DFT results

1. ordered AlSb₀.₁₂₅As₀.₈₇₅ (F-43m), substitutional Mo impurity at the Al site, site 16e of an ordered alloy, neighbours 3×As and 1×Sb, ⟨d⟩ = 2.49 Å: HSE06 hybrid DFT nearest-neighbour distance dNN of Mo (neighbour: As), charge +1 2.47 Å, off-center distance of the Mo dopant, charge state +1 0.11 Å, nearest-neighbour distance dNN of Mo (neighbour: As), charge 0 2.50 Å, off-center distance of the Mo dopant, charge state 0 0.22 Å, nearest-neighbour distance dNN of Mo (neighbour: As), charge -1 2.55 Å, off-center distance of the Mo dopant, charge state -1 0.21 Å